Compound & System & Functional & Remark & Standard Gibbs energy difference (products − reactants) at 25 °C [kJ mol⁻¹] \\
\hline
aqueous conversion of [Mn(C3H4N2)(H2O)5]²⁺ (octahedral, sextet, ligand bound by 1 ring N, protonated at ring N) to [Mn(C3H4N2)(H2O)4]²⁺ (trigonal bipyramidal, sextet, ligand bound by 1 ring N, protonated at ring N) & balanced by liquid water; ligand, in any protonation state: imidazole & LC-ωPBE-D3(BJ)/SMD//B3LYP-D4 with no outer waters & not checked against measurements & 5.0 \\
aqueous conversion of [Zr(NO3)(OH)(H2O)5]²⁺ (dodecahedral, singlet, ligand bound by 2 O) to [Zr(NO3)(OH)(H2O)4]²⁺ (pentagonal bipyramidal, singlet, ligand bound by 2 O) & balanced by liquid water; ligand, in any protonation state: nitrate & LC-ωPBE-D3(BJ)/SMD//B3LYP-D4 with no outer waters & not checked against measurements & -4.8 \\
conversion of singlet distorted octahedral [Ti(OH)$_{4}$(H$_{2}$O)$_{2}$] to singlet trigonal bipyramidal [Ti(OH)$_{4}$(H$_{2}$O)] in aqueous solution & balancing H2O in the liquid state & LC-ωPBE-D3(BJ)/SMD//B3LYP-D4 with no outer waters & not checked against measurements & -19.8 \\
the aqueous conversion of [Sb(NO3)(OH)2(H2O)2] (distorted square pyramidal, singlet, ligand bound by 1 O) to [Sb(NO3)(OH)2] (trigonal pyramidal, singlet, ligand bound by 1 O) & balanced by liquid water; ligand, in any protonation state: nitrate & r2SCAN-D4/SMD//B3LYP-D4 with no outer waters & not checked against measurements & -15.1 \\
aqueous conversion of [Ba(C2H3O2)(H2O)7]⁺ (distorted dodecahedral, singlet, ligand bound by 1 carboxyl O) to [Ba(C2H3O2)(H2O)8]⁺ (capped square antiprismatic, singlet, ligand bound by 1 carboxyl O) & balanced by liquid water; ligand, in any protonation state: acetate & r2SCAN-D4/SMD//B3LYP-D4 with no outer waters & not checked against measurements & 7.7 \\
the aqueous conversion of [La(OH)(H2O)7]²⁺ (dodecahedral, singlet) to [La(OH)(H2O)5]²⁺ (octahedral, singlet) & balanced by liquid water & PBE0-D3(BJ)/SMD//B3LYP-D4 with no outer waters & not checked against measurements & 5.2 \\
aqueous conversion of [Ga(C2H4NO2)(H2O)4]²⁺ (octahedral, singlet, ligand bound by 1 amine N and 1 carboxyl O) to [Ga(C2H5NO2)(OH)(H2O)4]²⁺ (octahedral, singlet, ligand bound by 1 carboxyl O, protonated at amine N) & balanced by liquid water; ligand, in any protonation state: glycinate & ωB97M-V/SMD//B3LYP-D4 with no outer waters & not checked against measurements & 6.0 \\
aqueous conversion of [CoF4(H2O)2]⁻ (octahedral, singlet) to [CoF4(H2O)]⁻ (trigonal bipyramidal, quintet) & balancing H2O in the liquid state & LC-ωPBE-D3(BJ)/SMD//B3LYP-D4 with no outer waters & not checked against measurements & -28.4 \\
the aqueous conversion of [Fe(SO3)(H2O)5]⁺ (octahedral, sextet, ligand bound by 1 O) to [Fe(HSO3)(OH)(H2O)4]⁺ (octahedral, sextet, ligand bound by 1 O, protonated at O) & balanced by liquid water; ligand, in any protonation state: sulfite & PBE0-D3(BJ)/SMD//B3LYP-D4 with no outer waters & not checked against measurements & 9.5 \\
the aqueous conversion of [Mn(HO2)(H2O)5]⁺ (octahedral, sextet, ligand bound by 1 O, protonated at O) to [Mn(HO2)(H2O)4]⁺ (trigonal bipyramidal, sextet, ligand bound by 1 O, protonated at O) & balanced by liquid water; ligand, in any protonation state: peroxide & LC-ωPBE-D3(BJ)/SMD//B3LYP-D4 with no outer waters & not checked against measurements & 2.2 \\
aqueous conversion of [Ga(C6H4O2)(OH)(H2O)3] (octahedral, singlet, ligand bound by 2 phenolic O) to [Ga(C6H5O2)(OH)2(H2O)] (tetrahedral, singlet, ligand bound by 1 phenolic O, protonated at phenolic O) & balanced by liquid water; ligand, in any protonation state: catecholate & PBE0-D3(BJ)/SMD//B3LYP-D4 with no outer waters & not checked against measurements & 12.7 \\
aqueous conversion of [CdF(OH)(H2O)3] (distorted trigonal bipyramidal, singlet) to [CdF(OH)(H2O)2] (tetrahedral, singlet) & balancing H2O in the liquid state & PBE0-D3(BJ)/SMD//B3LYP-D4 with no outer waters & not checked against measurements; a structure keeps a stray imaginary mode & -3.0 \\